At the DFT-LDA level, a 2D slab of monoclinic AgBrCl (P21/m) (1-layer) shows a work function Φ of 6.68 eV. According to r2SCAN+SOC, silver at the indium position in orthorhombic In2PtSc (Cmcm) (sublattice concentration 1/16) (remark: doubtful: it includes the strain energy of another functional's geometry) has a substitution energy of 0.67 eV. At the HISS level, silicon at the carbon position in rhombohedral Hf2MgC (R3m) (sublattice concentration 1/7) shows a D(E) averaged from about 0.4 eV below to about 0.4 eV above EF of 0.437 states/eV per atom. According to HSE12s, a 2D slab of hexagonal CaC12 (P6/mmm) (N = 3 layers) has a calculated bandgap of 0.00 eV. Measurements on bulk CaC12 (simple cubic) find a band gap of 0 eV (a metal, no gap). At the DFT (PBEsol) level, a neutral yttrium antisite on the aluminum site (site 2 of 2) in orthorhombic Al3RhSc2YSi2 (Amm2) (36-site supercell) shows a D(E) averaged from about 0.4 eV below to about 0.4 eV above EF of 0.421 states/eV per atom. At the r2SCAN+rVV10 level, a neutral sulfur vacancy (next to 6 Sr) in tetragonal Sr3BaS4 (P4/mmm) (32-site supercell) shows a total magnetic moment per cell of 0.000 μB and a max. atomic spin moment ms of 0.000 μB. According to AM05, CsKLiAlH6 (F-43m) has a polycrystalline transverse sound velocity of 2.536 km/s and a Debye temperature from elastic constants of 352.6 K. At the SOGGA level, tetragonal Al3PtFe2 (P4/mmm) shows a D(E) averaged from about 0.2 eV below to about 0.2 eV above EF of 0.728 states/eV per atom, a spin polarisation near the Fermi level of -44.49 % and a max. atomic spin moment ms of 0.298 μB. At the DFT-LDA level, rhombohedral Al4Ir3 (R-3m) (remark: doubtful: it includes the strain energy of another functional's geometry) shows a formation enthalpy of -0.83 eV/atom. According to optPBE-vdW, orthorhombic ZnCaBaP2 (Cmc21) (remark: doubtful: it includes the strain energy of another functional's geometry) has a formation enthalpy of -1.07 eV/atom. According to vdW-DF2, the monoclinic ZnY6Se5(010) surface (C2/m) (slab thickness = 18.2 Å) has a work function Φ of 3.30 eV. According to mTASK, the monoclinic aluminum orthoniobate(110) surface (C2/m) (slab thickness = 7.2 Å) has an electron affinity (EA) of 2.15 eV. According to DFT (PBEsol), pyrite-type GeN2 has a formation enthalpy of 0.07 eV/atom. At the WC level, La substituting for Y in YAuO (P4/nmm) (1 in 8) (remark: doubtful: it includes the strain energy of another functional's geometry) shows a substitution energy of 0.45 eV. According to DFT (PBEsol), monoclinic Zn3Mg3Hg2Cd2Se10 (Pm) (remark: doubtful) has a k (193 nm) of 1.778. At the DFT (r2SCAN) level, the trigonal Mo3V2Nb4(0001) surface (P-3m1) (slab thickness = 16.3 Å) shows a D(E) averaged from about 0.2 eV below to about 0.2 eV above EF of 0.889 states/eV per atom. According to hybrid DFT (HSE06), the tetragonal Al4CoRu3(100) surface (I4/mmm) (slab thickness = 8.3 Å) has a work function Φ of 4.83 eV. At the HSEsol level, the trigonal ZnHgMg2Te4(11-20) surface (P3m1) (slab thickness = 11.2 Å) shows a calculated bandgap of 2.12 eV. At the DFT (PBEsol) level, orthorhombic LuYLa2O4Te2 (Amm2) shows a hole conductivity effective mass (directional harmonic mean) of 0.462 m_0, a Hill-averaged shear modulus GH of 33.49 GPa, a Young's modulus (Voigt–Reuss–Hill average) of 88.21 GPa, a max. Γ phonon freq. (computed cell) of 559.6 cm^-1, a mixing enthalpy with respect to I4mm LaYO2Te and I4mm LaLuO2Te of -0.068 meV/atom and a νH of 0.317. According to HSE06+D3(BJ), a neutral selenium vacancy (6-fold site) in trigonal Sb2Se (P-3m1) (36-site supercell) has a calculated occupied-unoccupied gap of 0.000 eV. At the DFT (r2SCAN) level, a (10-10)-cut slab of SnCo3Ta2 (slab thickness of about 13 Å, indexed in the ordered cell, Co atoms nearest the surface replaced with Fe) shows a D(E) averaged from about 0.2 eV below to about 0.2 eV above EF of 0.702 states/eV per atom, a spin polarisation near the Fermi level of -33.00 % and a max. atomic spin moment ms of 3.240 μB. At the mBEEF level, Cl substituting for Te in Bi2O2Te (I4/mmm) (1 in 5) shows a D(E) averaged from about 0.4 eV below to about 0.4 eV above EF of 0.132 states/eV per atom. According to hybrid DFT (HSE06), rhenium at the tin position in 1T-stannic sulfide (sublattice concentration 1/9) has a calculated widest band gap in the vicinity of the Fermi level of 1.336 eV, a calculated occupied-unoccupied gap of 1.336 eV, a total magnetic moment per cell of 3 μB and a max. atomic spin moment ms of 2.420 μB. In the lab, undoped SnS2 (P-3m1) shows a band gap of 2.28 eV (single crystal, 300 K, indirect, XPS and IPES). According to DFT (r2SCAN), lead at the aluminum position in cubic Laves phase lanthanum dialuminide (Fd-3m) (sublattice concentration 1/32) has a substitution energy of 0.35 eV.